Simulation summary

Ac2TiP2N6 (R-3m) by r2SCAN meta-GGA → P-site V_zz -1.80 ×10²¹ V/m², EFG asymmetry parameter η at the P site 0.00, N-site V_zz 1.92 ×10²¹ V/m², EFG asymmetry parameter η at the N site 0.64, unsigned quadrupole coupling constant (QCC) of N 0.947 MHz, maximum nitrogen nuclear quadrupole resonance (NQR) frequency 0.861 MHz